MgZn5O6 (R3) by MACE-MPA-0 (machine-learned potential) -> E_f -1.77 eV per atom
Ge2ZrNbO6 (P4/mmm, No. 123) by SevenNet-0 (machine-learned potential) -> E_f -1.91 eV per atom
Cd2Zn2S3Se (P3m1, No. 156) by r2SCAN -> E_f -0.83 eV per atom
ZrWSe5 (I4mm, No. 107) by PBE -> E_f -0.28 eV per atom